Calculated properties

Formula & Symmetry & System & Theory & Remark & Result \\
\hline
InGaZnO4 (R3m) with Ti on 4% of the Zn sites (4.9×10²⁰ cm⁻³) & - & crystal with Ga and Zn in separate layers, periodic array of neutral dopants, at the undoped r2SCAN lattice, no spin-orbit coupling & TASK on r²SCAN geometries & not checked against measurements & electron Fermi energy referenced to the conduction band edge 1.027 eV \\
cubic Y2O3 & Ia-3 & Ge on Y's site next to interstitial O, charge +2, spin 1/2, on the Y site with 6 O at a mean 2.28 Å, about C1 symmetry, nucleus: Y with 6 O at 2.20 to 2.46 Å, 2.35 Å from the atom with the most spin & DD-PBE0 on HSE06 geometries & - & net spin within the atom's Voronoi cell -0.005 electrons \\